{"formula": "Sc4SnGeN", "sg": "Cmcm, orthorhombic", "xc": "PET-MAD-S 1.6 (machine-learned potential)", "formation energy per atom [eV/atom]": -1.21}
{"formula": "barium rhodium antimonide (BaRh2Sb)", "sg": "R-3m, rhombohedral", "case": "(10-10) slab, slab thickness = 5.2 Å", "xc": "EV93", "vacuum work function [eV]": 2.26}
{"formula": "rubidium titanium bromide (Rb2TiBr6)", "sg": "Fm-3m, cubic", "case": "substitutional Sb impurity at the Ti site (SbTi), sublattice concentration 1/4", "xc": "LDA", "remark": "doubtful", "net spin magnetisation per cell [Bohr magnetons]": 0.497, "maximum spin magnetic moment on a single atom [Bohr magnetons]": 0.083}
{"formula": "Zr4AsSe2S3", "sg": "C2/m, monoclinic", "xc": "r²SCAN+D3(BJ)-ATM", "remark": "doubtful: it includes the strain energy of another functional's geometry", "formation energy per atom [eV/atom]": -1.68}